A (11-20)-oriented surface of Al<sub>10</sub>O<sub>16</sub>Zn in R3m (half a plane of Al<sub>4</sub>O<sub>8</sub> termination above ZnAl<sub>6</sub>O<sub>8</sub>, from the bulk band edges) was studied in r²SCAN, where its valence band maximum below the vacuum level equals 7.38 eV.
Within r²SCAN, the (100) surface of Ca3Fe3N5 in P-1 (ending in N over Ca, from the bulk band edges) is found to have a valence band maximum below the vacuum level of 3.00 eV.
Within HSE06, a (011)-oriented surface of AuLi<sub>3</sub>S<sub>2</sub> in Ibam (half a plane of Li termination above S, from the bulk band edges) is found to have a valence band maximum below the vacuum level of 5.53 eV.
Within HSE06, a (001)-oriented surface of Gd<sub>3</sub>La<sub>5</sub>O<sub>12</sub> in P1 (La<sub>3</sub>GdO<sub>6</sub> termination above LaO<sub>2</sub> and La<sub>2</sub>O, from the bulk band edges) is found to have a valence band maximum below the vacuum level of 5.25 eV.
Within HSE06, a (110)-oriented surface of ordered Mg<sub>0.25</sub>Hg<sub>0.75</sub>S in P-43m (Hg<sub>2</sub>S<sub>2</sub> termination above MgHgS<sub>2</sub>, from the bulk band edges) is found to have a valence band maximum below the vacuum level of 6.59 eV.
A (010)-oriented surface of Br<sub>2</sub>Cs<sub>2</sub>MnO<sub>6</sub>V<sub>2</sub> in Cmm2 (MnBr<sub>2</sub> termination above O, from the bulk band edges) was studied in r2SCAN+U, where its valence band maximum below the vacuum level equals 7.30 eV.
Within HSE06, a (110)-oriented surface of double perovskite Cs<sub>2</sub>F<sub>6</sub>InNa (2 F termination above Cs<sub>2</sub>NaInF<sub>2</sub>, from the bulk band edges) is found to have a valence band maximum below the vacuum level of 9.81 eV.
A (0001)-oriented surface of Gd<sub>6</sub>IrO<sub>12</sub> in R-3 (3 O termination above 3 O and 3 Gd, from the bulk band edges) was studied in r²SCAN, where its valence band maximum below the vacuum level equals 5.89 eV.
A (100)-oriented surface of ErFS in P4/nmm (ErFS termination above ErFS, from the bulk band edges) was studied in r²SCAN (remark: 4f levels left out), where its valence band maximum below the vacuum level equals 5.80 eV.
A (100)-oriented surface of cotunnite-type H<sub>2</sub>Sr in Pnma (H termination above H and Sr, from the bulk band edges) was studied in r²SCAN, where its valence band maximum below the vacuum level equals 5.44 eV.
The (010) surface of Sc2Te3 in Immm (ending in Sc2Te3 over Sc2Te3, from the bulk band edges) was studied in r2SCAN+rVV10, where its valence band maximum below the vacuum level equals 4.76 eV.
Within r2SCAN+rVV10, a (110)-oriented surface of Ga<sub>4</sub>GeSb<sub>2</sub>Te in I-42m (half a plane of Sb termination above Ga, from the bulk band edges) is found to have a valence band maximum below the vacuum level of 5.05 eV.